Simulation summary

MgNbOsGa intermetallic (F4̄3m) by DFT-r2SCAN => number of 4d electrons per niobium atom in filled states 4.5, Nb 4d-band center vs. VBM (occupied states) -2.43 eV, number of 5d electrons per osmium atom in filled states 7.1, Os 5d-band center vs. VBM (occupied states) -2.54 eV, number of 4s electrons per gallium atom in filled states 1.2, Ga 4s-band center vs. VBM (occupied states) -7.59 eV